Relaxed structures from a DFT study of an O vacancy near the interface of Al2SiO5 on GaN(0001)

They can include metastable forms and reference structures, such as a clean host or a free molecule. Learned potentials proposed many of the starting structures, and made any amorphous part.

A periodic cell (Al30Ga75H4N75O75Si15, charge +1, net moment 1 μB), relaxed in r2SCAN:
274
Lattice="11.4785 0 0 -0.4415 11.47 0 0.5053 -0.5656 23.5528" pbc="T T T"
N 3.59 0.92 0.03
N 7.239 8.604 0.046
N 0.994 10.133 0.033
N 0.473 1.661 0.058
N 2.7 3.961 0.081
N 8.078 5.551 0.072
N 10.284 7.847 0.054
N 9.383 10.871 0.08
Ga 8.462 0.723 0.504
Ga 5.386 1.493 0.497
Ga 7.575 3.733 0.549
Ga 3.639 7.524 0.549
Ga 4.513 4.512 0.576
Ga 1.423 5.294 0.632
Ga 9.878 6.007 0.61
Ga 6.697 6.823 0.624
Ga 5.852 9.829 0.573
Ga 2.814 10.554 0.598
Ga 2.247 2.192 0.69
Ga 10.692 3 0.652
Ga 0.587 8.328 0.653
Ga 8.94 9.079 0.724
Ga -0.328 11.377 0.719
N 8.473 0.687 2.485
N 5.399 1.445 2.479
N 7.6 3.739 2.516
N 4.513 4.495 2.55
N 3.617 7.558 2.54
N 5.849 9.879 2.536
N 2.295 2.191 2.615
N 10.694 2.978 2.597
N 1.43 5.294 2.584
N 9.829 6.039 2.568
N 6.725 6.808 2.583
N 0.565 8.331 2.588
N 8.95 9.098 2.641
N 2.757 10.616 2.559
N -0.342 11.377 2.637
Ga 6.716 0.187 3.171
Ga 3.646 0.924 3.196
Ga 8.913 2.468 3.175
Ga 5.835 3.228 3.162
Ga 2.754 3.995 3.195
Ga 11.145 4.767 3.216
Ga 8.05 5.525 3.179
Ga 4.948 6.285 3.171
Ga 1.884 7.061 3.237
Ga 10.278 7.814 3.232
Ga 7.159 8.592 3.207
Ga 4.08 9.338 3.179
Ga 1.004 10.112 3.239
Ga 9.354 10.897 3.225
Ga 0.532 1.699 3.253
N 6.721 0.183 5.137
N 8.927 2.465 5.134
N 5.836 3.231 5.126
N 8.054 5.525 5.14
N 4.946 6.29 5.132
N 4.071 9.351 5.146
N 3.632 0.931 5.159
N 0.542 1.695 5.202
N 2.744 3.988 5.158
N 11.145 4.761 5.166
N 1.868 7.064 5.187
N 10.274 7.829 5.181
N 7.159 8.595 5.163
N 0.989 10.119 5.191
N 9.369 10.892 5.174
Ga 11.578 -0.09 5.834
Ga 8.486 0.691 5.789
Ga 5.391 1.457 5.778
Ga 2.314 2.209 5.814
Ga 10.691 2.978 5.788
Ga 7.601 3.739 5.763
Ga 4.511 4.511 5.769
Ga 1.434 5.272 5.798
Ga 9.821 6.04 5.781
Ga 6.71 6.796 5.757
Ga 3.644 7.568 5.796
Ga 0.557 8.343 5.838
Ga 8.932 9.099 5.79
Ga 5.827 9.867 5.787
Ga 2.755 10.62 5.818
N 8.498 0.691 7.743
N 5.377 1.465 7.734
N 10.7 2.979 7.745
N 7.603 3.736 7.722
N 4.501 4.515 7.727
N 9.833 6.047 7.732
N 6.704 6.79 7.709
N 3.642 7.567 7.748
N 8.937 9.096 7.747
N 11.573 -0.095 7.808
N 2.309 2.202 7.793
N 1.436 5.277 7.751
N 0.566 8.362 7.802
N 5.816 9.87 7.752
N 2.741 10.62 7.789
Ga 6.717 0.203 8.329
Ga 8.053 5.538 8.307
Ga 7.159 8.571 8.325
Ga 3.638 0.918 8.42
Ga 0.526 1.699 8.399
Ga 8.938 2.478 8.367
Ga 5.822 3.254 8.352
Ga 2.753 4.005 8.391
Ga 11.152 4.763 8.36
Ga 4.945 6.285 8.393
Ga 1.889 7.059 8.397
Ga 10.273 7.83 8.384
Ga 4.048 9.332 8.427
Ga 9.351 10.87 8.415
Ga 0.995 10.142 8.492
N 8.073 5.555 10.242
N 6.711 0.231 10.265
N 8.948 2.498 10.336
N 5.814 3.274 10.307
N 11.165 4.761 10.318
N 1.896 7.057 10.335
N 10.299 7.829 10.344
N 7.147 8.556 10.257
N 3.64 0.905 10.41
N 0.507 1.693 10.374
N 2.741 4.004 10.368
N 4.939 6.268 10.358
N 4.038 9.309 10.4
N 9.31 10.865 10.398
N 0.994 10.178 10.533
Ga 7.598 3.802 10.843
Ga 5.845 9.867 10.778
Ga 8.445 0.722 10.938
Ga 5.404 1.48 10.918
Ga 2.293 2.205 10.895
Ga 9.828 6.042 10.866
Ga 6.716 6.784 10.887
Ga 10.701 3.01 10.973
Ga 4.499 4.519 11.03
Ga 1.433 5.302 10.958
Ga 0.589 8.327 10.966
Ga 8.888 9.034 10.999
Ga 11.484 -0.066 11.052
Ga 3.641 7.52 11.121
Ga 2.825 10.601 11.198
H 8.849 8.77 12.504
O 5.94 10.156 12.531
O 7.559 3.845 12.701
O 9.785 5.667 12.721
O 6.838 6.436 12.687
O 8.314 1.073 12.819
O 5.443 1.823 12.792
O 2.258 2.094 12.768
O 1.018 8.203 12.787
O 11.074 0.372 12.914
O 11.107 3.154 12.889
O 4.163 4.198 12.919
O 1.184 5.474 12.859
O 3.58 7.082 12.907
O 3.206 10.48 13.074
Al 7.105 2.283 13.392
Al 0.627 1.774 13.499
Al 11.153 4.832 13.482
Al 8.179 5.441 13.507
Al 3.873 2.367 13.596
Al 2.117 6.722 13.775
Al 9.489 0.221 13.89
Si 6.366 10.004 14.014
O 7.996 10.19 14.139
Si 0.494 8.848 14.201
Al 6.354 7.05 14.301
O 10.403 8.945 14.331
Si 4.253 4.847 14.447
Si 3.713 11.045 14.471
O 8.122 7.071 14.63
O 3.618 1.042 14.748
O 5.924 8.645 14.719
O 5.9 -0.341 14.85
O 8.642 4.487 14.918
O 5.555 5.632 14.866
Al 8.793 8.673 14.867
O 7.097 2.249 15.075
O 2.924 5.581 15.095
O 1.037 7.516 15.085
O 0.829 1.668 15.161
O 4.092 3.347 15.153
O 11.148 5.199 15.259
O 9.716 0.77 15.476
O 3.551 10.298 15.943
Si 9.713 4.738 16.021
O 8.7 9.284 16.441
Al 11.534 6.711 16.458
Al 1.047 0.776 16.555
Si 6.663 2.425 16.57
Al 3.579 2.393 16.706
O 0.764 10.505 16.699
Al 5.596 -0.359 16.765
O 5.306 1.491 16.847
O 10.082 3.337 16.821
O 1.775 3.5 16.902
Al 9.496 1.434 17.011
Al 2.781 5.046 16.958
O 9.682 6.092 16.957
O 6.576 3.883 17.18
O 2.651 0.959 17.326
O 1.446 6.163 17.422
O 11.118 8.127 17.402
Al 2.641 10.647 17.446
O 7.762 1.594 17.513
Al 0.243 3.236 17.654
O 3.878 6.602 17.683
O 6.709 6.758 17.683
O 6.516 10.197 17.665
O 11.309 1.385 17.847
O 3.984 3.858 17.755
Si 8.149 9.739 17.832
Si 0.379 9.419 17.882
Al 8.41 6.73 18.231
O 2.005 9.051 18.157
O 9.34 -0.262 18.271
O 4.191 10.828 18.298
Al 2.395 7.317 18.443
Si 5.325 6.891 18.489
Al 5.545 4.066 18.582
O 8.366 8.462 18.813
O 11.304 4.109 19.092
O 11.292 10.261 19.102
Al 10.751 0.175 19.245
O 5.013 8.316 19.209
Al 5.454 10.062 19.243
O 8.815 5.299 19.265
Al 7.547 1.708 19.383
O 9.173 2.529 19.391
O 5.39 5.583 19.526
O 6.209 2.806 19.618
Si 9.764 4.077 19.632
O 7.085 0.046 19.948
O 2.066 6.965 20.051
O 10.688 0.899 20.9
O 5.357 10.004 21.097
O 1.741 -0.379 21.286
O 7.678 1.958 21.318
O 1.419 2.566 21.304
O 10.137 3.791 21.257
O 2.33 4.725 21.305
O 9.386 7.305 21.282
O 6.353 7.496 21.343
O 8.051 9.852 21.345
O 4.616 2.612 21.4
O 0.229 8.648 21.431
O 2.934 9.039 21.362
Si 6.247 2.928 21.505
O 6.704 4.471 21.484
Al 5.675 5.869 21.495
O 0.271 6.015 21.46
Si 2.428 6.352 21.492
O 4.059 6.679 21.489
Si 6.761 10.791 21.488
Al 9.447 2.131 21.55
Al 0.466 4.23 21.588
Al 4.608 8.433 21.576
Al 7.931 8.134 21.7
Al 0.84 0.987 21.757
Al 3.055 3.202 21.787
Si 10.872 7.314 21.847
Si 1.52 9.587 21.809
H 4.044 0.354 22.562
H 8.543 5 22.605
H 9.892 10.228 22.613
N 7.182 -0.345 23.256
N 9.471 1.931 23.435
N 6.323 2.685 23.406
N 2.319 6.52 23.366
N 11.694 4.167 23.517
N 5.477 5.712 23.523
N 4.63 8.732 23.514

A periodic cell (Al30Ga75H4N75O75Si15, charge +1, net moment 1 μB), relaxed in r2SCAN:
274
Lattice="11.4785 0 0 -0.4415 11.47 0 0.5053 -0.5656 23.5528" pbc="T T T"
N 3.589 0.919 0.031
N 7.241 8.605 0.045
N 0.993 10.133 0.03
N 0.476 1.658 0.052
N 2.704 3.96 0.085
N 8.085 5.551 0.064
N 10.286 7.848 0.053
N 9.384 10.873 0.074
Ga 8.465 0.732 0.489
Ga 5.385 1.491 0.498
Ga 7.584 3.73 0.537
Ga 10.693 2.995 0.648
Ga 4.517 4.508 0.579
Ga 1.43 5.293 0.643
Ga 9.878 6.012 0.615
Ga 6.702 6.823 0.624
Ga 3.642 7.522 0.558
Ga 5.853 9.829 0.576
Ga 2.811 10.553 0.599
Ga 2.247 2.19 0.692
Ga 0.587 8.33 0.656
Ga 8.941 9.083 0.721
Ga -0.329 11.378 0.717
N 8.467 0.693 2.474
N 5.39 1.446 2.478
N 7.596 3.739 2.507
N 3.609 7.559 2.544
N 5.841 9.882 2.535
N 2.286 2.193 2.618
N 10.688 2.978 2.592
N 4.505 4.495 2.55
N 1.425 5.295 2.59
N 9.823 6.041 2.57
N 6.718 6.81 2.581
N 0.558 8.333 2.59
N 8.945 9.102 2.638
N 2.748 10.618 2.56
N -0.348 11.38 2.636
Ga 6.711 0.192 3.167
Ga 3.637 0.926 3.199
Ga 8.908 2.469 3.172
Ga 5.829 3.228 3.158
Ga 2.746 3.995 3.202
Ga 11.138 4.766 3.216
Ga 8.043 5.525 3.176
Ga 4.939 6.285 3.169
Ga 1.875 7.062 3.244
Ga 10.271 7.818 3.232
Ga 7.152 8.596 3.202
Ga 4.071 9.341 3.18
Ga 0.995 10.114 3.243
Ga 9.346 10.902 3.222
Ga 0.524 1.701 3.258
N 6.706 0.191 5.134
N 8.917 2.468 5.131
N 5.817 3.233 5.12
N 8.036 5.527 5.136
N 4.925 6.292 5.127
N 4.053 9.355 5.146
N 3.615 0.935 5.161
N 0.525 1.701 5.208
N 2.726 3.991 5.165
N 11.131 4.762 5.163
N 1.85 7.065 5.192
N 10.258 7.832 5.18
N 7.143 8.603 5.156
N 0.972 10.122 5.195
N 9.355 10.899 5.171
Ga 6.689 6.803 5.742
Ga 11.562 -0.083 5.838
Ga 8.47 0.697 5.79
Ga 5.373 1.46 5.779
Ga 2.297 2.211 5.824
Ga 10.676 2.986 5.8
Ga 7.583 3.736 5.753
Ga 4.494 4.513 5.77
Ga 1.413 5.272 5.807
Ga 9.807 6.04 5.773
Ga 3.626 7.571 5.795
Ga 0.539 8.345 5.845
Ga 8.916 9.106 5.784
Ga 5.81 9.875 5.782
Ga 2.737 10.625 5.821
N 8.477 0.7 7.745
N 5.35 1.468 7.736
N 7.574 3.729 7.706
N 4.474 4.519 7.728
N 9.807 6.045 7.719
N 6.668 6.804 7.687
N 3.616 7.572 7.746
N 8.914 9.106 7.738
N 5.79 9.882 7.745
N 11.551 -0.084 7.812
N 2.284 2.205 7.804
N 10.679 2.995 7.761
N 1.405 5.276 7.763
N 0.541 8.361 7.811
N 2.716 10.627 7.791
Ga 6.694 0.211 8.331
Ga 8.016 5.54 8.26
Ga 7.134 8.582 8.306
Ga 3.614 0.922 8.433
Ga 0.5 1.71 8.417
Ga 8.915 2.488 8.372
Ga 5.796 3.257 8.352
Ga 2.726 4.009 8.404
Ga 11.118 4.782 8.396
Ga 4.917 6.29 8.388
Ga 1.868 7.054 8.402
Ga 10.236 7.825 8.376
Ga 4.022 9.337 8.422
Ga 9.33 10.879 8.415
Ga 0.97 10.147 8.491
N 7.986 5.555 10.168
N 7.117 8.572 10.236
N 6.688 0.239 10.271
N 8.921 2.517 10.344
N 5.779 3.271 10.307
N 1.877 7.045 10.342
N 10.247 7.818 10.325
N 3.611 0.907 10.43
N 0.473 1.712 10.397
N 2.712 4.005 10.379
N 11.12 4.799 10.377
N 4.894 6.274 10.358
N 4.009 9.317 10.392
N 9.287 10.882 10.398
N 0.964 10.177 10.532
Ga 7.561 3.822 10.831
Ga 6.676 6.799 10.844
Ga 5.816 9.874 10.767
Ga 8.421 0.739 10.939
Ga 5.38 1.484 10.932
Ga 2.263 2.21 10.914
Ga 9.713 6.044 10.937
Ga 0.547 8.316 10.91
Ga 10.667 3.039 11.006
Ga 4.471 4.519 11.031
Ga 1.411 5.299 11.01
Ga 8.858 9.045 10.973
Ga 11.461 -0.059 11.064
Ga 3.612 7.536 11.124
Ga 2.792 10.597 11.204
H 8.832 8.812 12.484
O 5.888 10.129 12.527
O 6.838 6.51 12.649
O 7.546 3.915 12.685
O 0.866 8.113 12.733
O 8.296 1.097 12.825
O 5.444 1.838 12.81
O 2.225 2.104 12.793
O 11.049 0.401 12.926
O 11.09 3.213 12.93
O 4.164 4.196 12.935
O 1.357 5.341 12.94
O 3.593 7.168 12.934
O 3.164 10.452 13.077
Al 7.111 2.343 13.392
Al 8.274 5.588 13.414
O 10.42 6.352 13.401
Al 0.591 1.796 13.524
Al 3.857 2.349 13.605
Al 11.317 4.805 13.702
Al 2.214 6.66 13.84
Si 11.245 7.735 13.831
Al 9.461 0.213 13.883
Si 6.329 10.001 14.006
O 7.956 10.187 14.131
Al 6.311 7.04 14.269
O 10.314 8.878 14.356
Si 4.303 4.795 14.475
Si 3.685 11.023 14.464
O 8.976 4.505 14.634
O 8.07 7.052 14.637
O 3.567 1.012 14.732
O 5.926 8.64 14.737
O 5.878 -0.336 14.842
O 5.613 5.582 14.852
Al 8.691 8.678 14.904
O 0.839 7.216 14.997
O 7.139 2.317 15.083
O 0.75 1.729 15.211
O 4.115 3.307 15.167
O 3.016 5.586 15.152
O 9.698 0.675 15.49
O 11.337 4.885 15.546
O 3.551 10.271 15.935
Si 9.734 4.623 16.002
Al 1.015 0.693 16.515
O 8.68 9.278 16.473
Si 6.655 2.409 16.575
Al 11.544 6.559 16.566
O 0.756 10.429 16.619
Al 3.536 2.39 16.745
Al 5.584 -0.366 16.766
O 5.287 1.486 16.827
O 9.926 3.196 16.784
O 1.875 3.453 16.899
O 9.644 6.014 16.885
Al 9.451 1.344 17.019
Al 2.846 5.032 17.009
O 6.626 3.87 17.196
O 2.618 0.908 17.299
Al 11.709 3.183 17.429
O 11.124 8.027 17.424
Al 2.629 10.614 17.429
O 7.714 1.527 17.518
O 1.516 6.139 17.468
O 3.914 6.593 17.703
O 6.719 6.749 17.678
O 6.5 10.178 17.683
O 11.299 1.334 17.799
O 4.038 3.85 17.782
Si 0.37 9.361 17.818
Si 8.129 9.72 17.868
O 2.003 9.021 18.124
Al 8.417 6.702 18.217
O 9.324 -0.28 18.299
O 4.173 10.819 18.294
Si 5.352 6.891 18.507
Al 2.437 7.316 18.469
Al 5.595 4.072 18.598
O 11.273 4.092 18.85
O 8.365 8.431 18.829
O 11.295 10.227 19.031
Al 10.779 0.155 19.221
O 8.838 5.277 19.238
O 5.016 8.313 19.221
Al 5.433 10.066 19.255
Al 7.545 1.687 19.386
O 9.171 2.497 19.385
Si 9.807 4.045 19.54
O 5.427 5.586 19.543
O 6.223 2.8 19.628
O 7.062 0.039 19.956
O 2.075 6.971 20.07
O 10.712 0.883 20.875
O 5.348 10 21.11
O 10.229 3.77 21.16
O 1.741 -0.388 21.269
O 7.692 1.95 21.32
O 1.435 2.567 21.313
O 2.34 4.725 21.317
O 9.389 7.295 21.284
O 8.046 9.851 21.34
O 4.628 2.609 21.405
O 6.356 7.495 21.352
O 0.227 8.646 21.428
O 2.937 9.034 21.368
Al 9.472 2.134 21.5
Si 6.261 2.922 21.51
O 6.716 4.466 21.494
Al 5.687 5.865 21.508
O 0.28 6.011 21.463
Si 2.438 6.352 21.506
O 4.068 6.673 21.497
Si 6.754 10.786 21.494
Al 0.492 4.23 21.628
Al 4.611 8.427 21.588
Al 0.851 0.984 21.747
Al 7.935 8.132 21.698
Al 3.07 3.2 21.79
Si 10.875 7.308 21.846
Si 1.52 9.582 21.806
H 4.043 0.352 22.563
H 8.545 5.008 22.596
H 9.899 10.229 22.608
N 7.182 -0.346 23.258
N 9.483 1.939 23.403
N 6.329 2.681 23.407
N 2.322 6.519 23.374
N 11.696 4.168 23.531
N 5.481 5.71 23.529
N 4.63 8.73 23.521

A periodic cell (Al30Ga75H4N75O75Si15), relaxed in r2SCAN:
274
Lattice="11.4785 0 0 -0.4415 11.47 0 0.5053 -0.5656 23.5528" pbc="T T T"
N 3.592 0.945 0.022
N 7.23 8.595 0.048
N 0.991 10.145 0.042
N 0.475 1.681 0.08
N 2.698 3.985 0.088
N 8.074 5.553 0.073
N 10.284 7.856 0.06
N 9.38 10.873 0.082
Ga 8.457 0.713 0.52
Ga 5.396 1.506 0.471
Ga 3.615 7.558 0.527
Ga 7.579 3.741 0.566
Ga 4.51 4.53 0.579
Ga 1.416 5.324 0.623
Ga 9.872 6.016 0.608
Ga 6.681 6.822 0.626
Ga 5.849 9.838 0.559
Ga 2.812 10.576 0.594
Ga 2.252 2.213 0.692
Ga 10.71 3.022 0.682
Ga 0.581 8.343 0.665
Ga 8.929 9.08 0.723
Ga -0.334 11.389 0.723
N 8.46 0.691 2.496
N 5.394 1.455 2.467
N 7.592 3.749 2.531
N 3.605 7.579 2.533
N 5.837 9.889 2.529
N 2.289 2.202 2.617
N 10.686 2.993 2.616
N 4.506 4.508 2.554
N 1.416 5.307 2.578
N 9.814 6.048 2.569
N 6.711 6.817 2.585
N 0.547 8.345 2.598
N 8.932 9.108 2.641
N 2.749 10.631 2.557
N -0.359 11.388 2.642
Ga 6.702 0.193 3.178
Ga 3.643 0.936 3.198
Ga 8.902 2.472 3.187
Ga 5.823 3.234 3.169
Ga 2.741 4.011 3.191
Ga 11.134 4.784 3.224
Ga 8.033 5.538 3.191
Ga 4.934 6.303 3.174
Ga 1.874 7.074 3.232
Ga 10.257 7.826 3.237
Ga 7.142 8.6 3.211
Ga 4.07 9.352 3.184
Ga 0.994 10.127 3.241
Ga 9.337 10.901 3.239
Ga 0.525 1.709 3.256
N 6.701 0.185 5.145
N 8.906 2.465 5.145
N 5.816 3.232 5.133
N 2.724 3.999 5.149
N 4.932 6.305 5.139
N 3.621 0.939 5.163
N 0.522 1.703 5.198
N 11.123 4.77 5.166
N 8.023 5.539 5.151
N 1.852 7.071 5.177
N 10.239 7.84 5.184
N 7.134 8.605 5.167
N 4.058 9.362 5.153
N 0.97 10.13 5.188
N 9.338 10.896 5.188
Ga 11.551 -0.08 5.83
Ga 8.456 0.695 5.819
Ga 5.38 1.455 5.798
Ga 2.295 2.219 5.808
Ga 10.67 2.985 5.794
Ga 7.582 3.748 5.769
Ga 4.49 4.521 5.766
Ga 1.413 5.281 5.795
Ga 9.796 6.045 5.784
Ga 6.689 6.82 5.792
Ga 3.622 7.579 5.803
Ga 0.531 8.346 5.821
Ga 8.894 9.105 5.821
Ga 5.813 9.873 5.812
Ga 2.736 10.626 5.826
N 10.67 2.979 7.744
N 7.582 3.747 7.722
N 4.474 4.524 7.715
N 1.408 5.281 7.738
N 9.801 6.041 7.721
N 11.528 -0.087 7.787
N 8.452 0.69 7.781
N 5.371 1.454 7.76
N 2.279 2.209 7.773
N 6.679 6.832 7.756
N 3.614 7.578 7.751
N 0.526 8.351 7.765
N 8.88 9.1 7.784
N 5.801 9.873 7.78
N 2.713 10.615 7.795
Ga 5.8 3.268 8.341
Ga 8.024 5.551 8.319
Ga 6.688 0.178 8.414
Ga 3.607 0.93 8.404
Ga 0.499 1.699 8.401
Ga 8.911 2.482 8.386
Ga 2.722 4.011 8.388
Ga 11.126 4.766 8.362
Ga 4.912 6.292 8.405
Ga 1.852 7.065 8.393
Ga 10.237 7.825 8.37
Ga 4.044 9.336 8.442
Ga 9.322 10.874 8.444
Ga 7.116 8.606 8.453
Ga 0.933 10.126 8.452
N 8.033 5.572 10.243
N 5.792 3.296 10.273
N 2.708 4.006 10.348
N 11.136 4.76 10.305
N 1.855 7.062 10.317
N 10.247 7.811 10.292
N 6.676 0.185 10.398
N 3.609 0.921 10.374
N 0.479 1.688 10.363
N 8.916 2.493 10.351
N 4.901 6.276 10.357
N 4.029 9.321 10.408
N 0.884 10.142 10.433
N 9.276 10.864 10.414
N 7.079 8.627 10.468
Ga 7.568 3.814 10.845
Ga 5.376 1.515 10.894
Ga 2.258 2.213 10.897
Ga 9.8 6.042 10.867
Ga 6.67 6.778 10.931
Ga 8.442 0.724 10.997
Ga 10.68 3.014 10.988
Ga 4.461 4.519 11.026
Ga 1.404 5.304 10.976
Ga 0.52 8.302 10.99
Ga 2.679 10.595 11.024
Ga 11.453 -0.071 11.075
Ga 3.585 7.527 11.11
Ga 8.918 9.032 11.061
Ga 5.724 9.911 11.066
H 9.24 8.764 12.544
O 5.522 1.9 12.708
O 7.594 3.835 12.688
O 9.766 5.684 12.7
O 6.786 6.387 12.704
O 2.244 2.041 12.757
O 0.736 7.959 12.777
O 2.689 10.227 12.795
O 11.002 0.438 12.883
O 8.277 0.997 12.88
O 11.102 3.18 12.867
O 4.12 4.138 12.868
O 1.221 5.413 12.858
O 3.559 7.127 12.886
O 5.299 10.332 13.175
Al 7.132 2.286 13.399
Al 0.598 1.786 13.488
Al 3.909 2.205 13.539
Al 11.145 4.862 13.485
Al 8.183 5.406 13.536
Al 2.071 6.8 13.745
Al 9.481 0.123 13.93
O 8.03 9.976 13.991
Si 3.672 10.638 13.984
Si 0.235 8.845 14.163
Al 6.246 6.932 14.329
O 3.971 0.699 14.363
Si 4.167 4.715 14.408
Si 6.401 10 14.416
O 7.985 6.877 14.705
O 8.821 4.404 14.843
O 5.978 8.531 14.847
O 5.485 5.473 14.856
O 10.441 7.917 14.888
O 2.889 5.505 15.049
Al 8.769 8.416 14.979
O 7.056 2.444 15.073
O 3.989 3.184 15.074
O 1.302 7.735 15.074
O 0.823 1.729 15.151
O 11.227 5.242 15.249
O 3.483 9.893 15.398
O 6.615 -0.339 15.491
O 9.663 0.739 15.504
Si 9.808 4.758 16.005
Al 11.52 6.968 16.228
O 8.563 9.301 16.427
Al 1.154 0.765 16.478
Si 6.712 2.574 16.581
O 0.839 10.506 16.582
Al 3.62 2.474 16.753
O 10.165 3.34 16.796
O 5.35 1.714 16.945
Al 2.772 5.112 16.892
O 9.631 6.082 16.944
Al 2.89 10.533 16.927
O 2.84 0.887 17.024
O 1.896 3.468 16.967
Al 6.225 0.041 17.104
Al 9.55 1.402 17.065
O 6.82 3.97 17.313
O 1.402 6.196 17.292
O 7.676 1.45 17.494
O 11.262 8.183 17.52
Al 0.314 3.238 17.607
O 3.852 6.598 17.626
O 4.104 3.975 17.656
O 11.438 1.388 17.817
O 6.691 6.782 17.799
Si 0.57 9.502 17.847
Si 8.309 9.669 17.939
O 2.2 9.102 17.996
O 4.373 10.78 17.969
O 6.724 10.168 18.081
Al 8.444 6.649 18.235
O 9.519 -0.301 18.27
Al 2.324 7.335 18.324
Si 5.25 6.842 18.498
Al 5.604 4.105 18.585
O 8.595 8.35 18.823
O 9.268 2.514 19.149
O 11.4 4.1 19.069
Al 5.321 9.87 19.138
O 0.069 10.368 19.091
Al 10.914 0.211 19.227
O 8.863 5.247 19.29
O 4.847 8.216 19.272
Al 7.643 1.841 19.459
O 6.237 2.854 19.645
Si 9.849 4.036 19.558
O 5.308 5.568 19.561
O 2.07 6.999 19.97
O 7.292 0.282 20.161
O 10.737 0.934 20.904
O 5.384 10.04 20.956
O 10.218 3.746 21.189
O 1.772 -0.343 21.34
O 7.84 2.308 21.309
O 1.471 2.582 21.315
O 2.338 4.755 21.283
O 9.386 7.246 21.322
O 6.319 7.525 21.338
O 2.922 9.076 21.347
O 8.053 9.787 21.333
O 4.659 2.713 21.413
Si 2.368 6.394 21.433
O 0.21 8.681 21.442
Si 6.803 10.78 21.45
Si 6.297 3.038 21.506
O 6.697 4.588 21.509
Al 5.609 5.916 21.503
O 0.34 6.061 21.465
O 4.007 6.723 21.506
Al 4.594 8.466 21.526
Al 0.504 4.24 21.552
Al 9.539 2.146 21.652
Al 7.924 8.088 21.7
Al 0.873 1.021 21.779
Al 3.087 3.251 21.79
Si 1.513 9.61 21.816
Si 10.877 7.329 21.854
H 4.032 0.371 22.555
H 8.518 5.002 22.605
H 9.884 10.23 22.616
N 7.191 -0.346 23.23
N 6.339 2.709 23.403
N 2.3 6.544 23.367
N 9.49 1.927 23.499
N 11.689 4.18 23.498
N 5.451 5.738 23.535
N 4.627 8.77 23.48
